First-principles data

AuInSn (space group F$\bar{4}$3m) by r2SCAN -> density of states within about 0.2 eV of the Fermi level 0.310 states/eV per atom, mean Fermi velocity 11.46 10⁵ m/s